compound; space group; case; method; result
Cd1 O4 Zn3; P3m1; -; DFT (PBE); "a 3.349 Å; c 11.03 Å; ρ_calc 5.773 g/cc; mean distance to the closest neighbouring atom 2.015 Å; minimum distance between any two atoms 1.972 Å"
Cu1 O1 Sc1 Te1; Pmm2; -; DFT (PBEsol); "a 3.859 Å; lattice constant b 4.070 Å; c 4.508 Å"
C2 Ge4 Si3 Sn3; Pmm2; As at the Ge position (site 4 of 4), x_As = 12.5%; r2SCAN meta-GGA; average DOS within approximately ±0.4 eV of the Fermi level 0.151 states/eV per atom
Cr3 V1; Fm-3m; -; BLYP; heat of formation -0.04 eV per atom